DFT results

## NbMo3SSe7 [P3m1], neutral Mo vacancy (site 2 of 3), 36-atom cell
r2SCAN+rVV10 results
D(E) averaged from about 0.4 eV below to about 0.4 eV above E_F: 0.390 states/eV per atom

## MgSc2Sn [P4/mmm], Cd atom occupying a Sn lattice site, 1 in 8
HSE06 results
D(E) averaged from about 0.4 eV below to about 0.4 eV above E_F: 0.724 states/eV per atom

## Cu3SnO4 [I4mm]
rev-vdW-DF2 results
D(E) averaged from about 0.4 eV below to about 0.4 eV above E_F: 0.499 states/eV per atom
DOS spin polarization near E_F: -3.05 %
maximum local spin moment: 0.386 Bohr magnetons

## Ru2Ir2Co3 [Cm]
r2SCAN results
D(E) averaged from about 0.4 eV below to about 0.4 eV above E_F: 1.011 states/eV per atom
DOS spin polarization near E_F: -29.73 %
maximum local spin moment: 1.994 Bohr magnetons

## Nb3Mn8Ir [P3m1], neutral Nb monovacancy (next to 1 Ir, 12 Mn and 3 Nb), 36-atom cell
HSE06 results
D(E) averaged from about 0.4 eV below to about 0.4 eV above E_F: 0.761 states/eV per atom

## TaMnIrRh [I-4m2]
PBEsol results
D(E) averaged from about 0.4 eV below to about 0.4 eV above E_F: 0.845 states/eV per atom
maximum local spin moment: 2.711 Bohr magnetons

## Hf2NbS3Te3 [P3m1]
HSE06+D3(BJ) results
D(E) averaged from about 0.4 eV below to about 0.4 eV above E_F: 0.345 states/eV per atom

## Ti3CuAl2 [P2/m], neutral Al monovacancy (site 1 of 3), 24-atom cell
r2SCAN+D3(BJ)-ATM results
D(E) averaged from about 0.4 eV below to about 0.4 eV above E_F: 0.993 states/eV per atom

## Ba2AgZn3In4 [C222], Cd atom occupying an In lattice site (site 2 of 3), 1 in 12
HSE06 results
D(E) averaged from about 0.4 eV below to about 0.4 eV above E_F: 0.469 states/eV per atom

## TlIrCrO6 [P312]
PBEsol results
remark: doubtful
D(E) averaged from about 0.4 eV below to about 0.4 eV above E_F: 0.591 states/eV per atom
DOS spin polarization near E_F: 29.41 %
maximum local spin moment: 1.402 Bohr magnetons

## ordered Mg0.625Zn0.375 [C2/m], Ga atom occupying a Zn lattice site (next to 8 Mg and 4 Zn), 1 in 12
TM results
D(E) averaged from about 0.4 eV below to about 0.4 eV above E_F: 0.328 states/eV per atom

## α-TiAu, Zr atom occupying an Au lattice site, 6.25% Zr
PBEsol+SOC results
D(E) averaged from about 0.4 eV below to about 0.4 eV above E_F: 0.726 states/eV per atom

## Mg5Ag6Al [C2/m], neutral Al antisite on the Ag site (next to 6 Ag, 1 Al and 7 Mg), 24-atom cell
LDA results
D(E) averaged from about 0.4 eV below to about 0.4 eV above E_F: 0.282 states/eV per atom

## TiCuGeSi [P4/nmm], neutral Si monovacancy, 32-atom cell
HSE06 results
D(E) averaged from about 0.4 eV below to about 0.4 eV above E_F: 0.377 states/eV per atom

## Ta3MnGa2C2 [P3m1], Zr substituting for Ta (site 2 of 3), 1 in 12
r2SCAN results
D(E) averaged from about 0.4 eV below to about 0.4 eV above E_F: 0.303 states/eV per atom
DOS spin polarization near E_F: -17.33 %
net spin magnetisation per cell: 12.19 Bohr magnetons
maximum local spin moment: 3.166 Bohr magnetons

## titanium monosulfide [P-6m2], Te atom occupying a S lattice site, 1 in 27
HSE12s results
D(E) averaged from about 0.4 eV below to about 0.4 eV above E_F: 0.142 states/eV per atom